Task: estimate the TASK result for oxygen-vacancy–nitrogen complex near the interface of an amorphous HfO$_{2}$ film on amorphous InGaZn$_{4}$O$_{7}$ (in the amorphous InGaZn$_{4}$O$_{7}$, 0.9 Å away from interface 2) (remark: one site in one model; the glass itself may hold the carrier; the defect moves or rebonds away from this site; includes a wider rearrangement of the stack; the same calculation in HSE06 missed its lab check).
Answer: defect level (+5/+4) above E$_{V}$ of a-InGaZn$_{4}$O$_{7}$ 0.47 eV